Calculated properties

Within r2SCAN meta-GGA, Sr₂V₂O₇ (strontium pyrovanadate) [C2/m, no. 12] is found to have a K_0 of 65 GPa.